Calculated properties

Mo₂C (dimolybdenum carbide) [Pbcn], tantalum diffusing by the vacancy mechanism, Mo-site substitution plus Mo vacancy, a < c < b cell convention / r2SCAN / Bader charge of Ta (in the lowest state): 1.35 e / magnetic moment of Ta (in the lowest state): 0 μB / relaxation volume (in the lowest state): -2.4 Å³ / shortest Ta-C distance (in the lowest state): 2.13 Å
α-Al2O3 [R-3c], Ca on Al's site, charge 0, spin 1/2, about C1 symmetry, nucleus: Al with 6 O at 1.85 to 1.97 Å, 2.85 Å from the atom with the most spin / DD-PBE0 on HSE06 geometries (remark: the isotropic part lacks core polarization) / isotropic ²⁷Al hyperfine coupling a: -11.2 MHz / axial ²⁷Al hyperfine coupling b (A∥ = a + 2b): 0.73 MHz
the gas-phase dissociative ionization e⁻ + SnCl2(SMe2) → SnCl(SMe2) + Cl⁺ + 2 e⁻ / CCSD(T)//ωB97X-D3(BJ) (remark: not checked against measurements) / thermochemical threshold energy at 0 K: 16.92 eV
w-ZnO with 4.17% Al and 2.08% compensating vacancies on the cation sublattice, zero stress, single Zn₄₅Al₂O₄₈ SQS, homogeneous polarization switching via the nonpolar h-BN-like phase / LDA / spontaneous polarization (half the charge switched along c): 88.2 μC/cm²
Mg-decorated Σ9 (221)[11̄0] symmetric tilt grain boundary in fcc Rh, 1.15 solutes per nm² of boundary / PBEsol (remark: the same calculation in r2SCAN missed its lab check) / segregation energy from its most stable site in bulk Rh (negative if bound) (most stable site): -0.17 eV
a shorted capacitor of tetragonal (P4mm) PbZr0.5Ti0.5O3 (001) between Rh-ended RhAl(001) electrodes, 16 cation planes thick, ending in (Zr,Ti)O2 below and PbO above, ordered alloy, CsCl-type RhAl strained to fit the film, abrupt single-domain model, polarized away from the top interface / TASK on r2SCAN+rVV10 geometries (remark: not checked against measurements; the electrode is strained by up to 5.2%; a band edge is near the Fermi level in r2SCAN+rVV10, so carriers may spill into the film) / out-of-plane electric field in the film (negative if it opposes the polarization): -5.5 MV/cm
rutile tin dioxide, sulfur incorporated on the oxygen sublattice (SO), ground-state configuration in each charge state / r2SCAN (remark: not checked against measurements) / lowest principal value of the elastic dipole (positive if it expands the crystal) (charge 0): 4.9 eV / middle principal value of the elastic dipole (positive if it expands the crystal) (charge 0): 17.7 eV / highest principal value of the elastic dipole (positive if it expands the crystal) (charge 0): 27.8 eV
a shorted capacitor of polar (Pca21) Hf0.5Zr0.5O2 (001) between Ti-ended TiN(111) electrodes, 8 cation planes thick, ordered alloy, rock-salt TiN strained to fit the film, abrupt single-domain model, polarization counted from cubic fluorite, with Nb in place of all the outermost cations and 1/2 O added for each outermost cation at its top interface, polarized toward the top interface / RPBE on r2SCAN+rVV10 geometries (remark: the same calculation in HSE06 missed its lab check) / electron barrier (interface that the polarization points away from): 0.86 eV / electron barrier (interface that the polarization points toward): 1.20 eV / hole barrier (interface that the polarization points away from): 3.30 eV / hole barrier (interface that the polarization points toward): 2.97 eV